First-principles data

optB88-vdW//rev-vdW-DF2 predicts that HCHO* decomposition to CH2* + O* over Ru(0001) in the presence of coadsorbed ethylcyclopentadienyl (EtCp) at 1.9 nm⁻² (periodic surface cell of 1.59 square nanometres) (remark: not checked against measurements) has a ΔE of reaction with adsorbates at infinite separation of -0.93 eV.
ωB97M-V/C-PCM//B3LYP-D4 gives the aqueous cleavage of the Si-N bond of Si(NH2)3-NHCH3 (a cluster model of SiCN) by water (3 further explicit waters, in pure water, associative path) (remark: this method missed its lab check; ωB97M-V's Si-N barriers are far below those from measured etch rates) a Gibbs free energy barrier at 25 °C (largest rise from the reactants or any preceding minimum) of 72.7 kJ mol⁻¹ and a lg(k/s⁻¹) per bond from Eyring theory in pure H2O at 25 °C of 0.1.
PBEsol predicts that a pseudomorphic Pd film on the bare cubic TaN(100) surface (remark: the same calculation in r2SCAN+rVV10 missed its lab check on wetting; depends on the slab's thickness, as the crystal is unstable; a layer relaxed to another structure in this method; includes a change of the substrate itself; a form with a torn or sheared substrate is lower; a soft, vacancy-free slab, unlike the real crystal; the slab's layers can slide, which moves energies by 0.2 eV) has a per-atom energy of added monolayer 2 with the unstrained bulk metal as zero of -0.02 eV.
PBEsol gives the anatase polymorph of TiO2 doped substitutionally with 1 In (for Ti) and interstitially with 1 Li per 8 formula units (Cm symmetry, lowest in energy of the configurations tested, zero-stress cell, axes as in ideal anatase (a ≤ b), single domain at constant strain and 0 K) (remark: the same calculation in r2SCAN+rVV10 missed its lab check; a very soft mode makes the permittivity uncertain along one axis; functionals disagree over twofold along one direction; the cell is polar, so this may be a frozen ferroelectric's response) a lowest principal static dielectric constant of 25.1, a second-largest principal static dielectric constant of 60.9 and an ε_static (largest eigenvalue) of 319.
r2SCAN ΔSCF on r2SCAN+rVV10 geometries gives a surface O atom (bonded to H and Al, and to Si of the adsorbate; 0.1 Å below the adsorbate-free surface's top heavy atom) beside intact adsorbed SiH2I2 on amorphous Al2O3 with 7.2 OH groups/nm² (surface coverage 0.90 nm⁻²) (remark: its lab check passed, but had no case like this; one small patch, and a learned potential made the glass; the surface is metastable, as it has a lower form; partly dissociated, with a bond stretched by over 18%; a bond of the surface opens) an O 1s core-level binding energy (CLBE, from the surface's pre-adsorption vacuum level, aligned to one measured peak) of 538.84 eV, an O 1s binding energy shift relative to the substrate peak of 2.80 eV, an O 1s CLS in the initial-state approximation, relative to the substrate peak of 2.15 eV and a relaxation contribution to the O 1s chemical shift with respect to the substrate peak of 0.65 eV.
HSE06 on r2SCAN geometries gives an O atom (bonded to 3 In; 3.55 Å from the defect) at interstitial H (charge -1; as H on metal; nearest metals In at 2.0 Å, In at 2.0 Å, In at 2.6 Å, In at 2.8 Å and In at 3.4 Å) in non-crystalline In2O3 (remark: such values missed their lab check; a learned potential made the glass; usually not the lowest form at this charge) an electric quadrupole coupling constant C_Q of the O-17 nucleus of 4.65 MHz.
HSE06 (partly with r2SCAN force constants) + T-matrix and Boltzmann transport gives Pd on C's site in C (Fd-3m) (charge +2, no free-carrier scattering, 1e20 defects/cm³, 300 K, relaxation-time approximation) (remark: the same calculation in r2SCAN missed its lab check on dopants that give free carriers; from a small supercell, whose images affect the defect strongly) a frequency below which phonons contribute 50% of κL of 12 THz and a mean free path below which phonons carry 50% of the heat of 200 nm.
a mean-field microkinetic model on r2SCAN+rVV10//rev-vdW-DF2 (worse than guessing on published processes) predicts that the IrH(PF3)4/SiH3CH3 thermal ALD process for IrSi on Si-terminated IrSi(011) (b < a < c) (doses: 10 Pa for 2 s then 100 Pa for 10 s, with 5 s purges) (remark: this model missed its lab check; growth from the precursor alone may be false; no growth of IrSi, with solid C favoured; that may be false, as this functional puts deposition too far uphill; not yet steady) has a net Ir GPC at 100 °C of 0.00 atoms/nm², a net Si GPC at 100 °C of 0.00 atoms/nm², a net Ir GPC at 300 °C of 0.00 atoms/nm² and a net Si GPC at 300 °C of 0.00 atoms/nm².